Computed values

Task: estimate the PET-OMat-S (machine-learned potential) result for VHI [#194].
Answer: shear modulus (Hill average) 9.29 GPa, Young's modulus (Hill average) 25.80 GPa, elastic constant C11 59.54 GPa, elastic constant C12 56.07 GPa, elastic constant C13 2.69 GPa and elastic constant C33 106.0 GPa

Q: What does PET-OMAD-S (machine-learned potential) give for Mo6IrAu [#200]?
A: The bulk modulus is 262 GPa.

Q: What does MACE-MPA-0 (machine-learned potential) give for LiBiO2 [#166]?
A: The lowest optical phonon at the zone centre (negative if imaginary) is -162.6 cm⁻¹.

Q: What does MACE-MPA-0 (machine-learned potential) give for ZrTaSi2 [#123]?
A: The elastic constant C44 is 38.57 GPa, the Poisson's ratio (Hill average) is 0.258, the longitudinal speed of sound in a polycrystal is 5.500 km/s, the transverse speed of sound in a polycrystal is 3.143 km/s and the elastic Debye temperature is 397.3 K.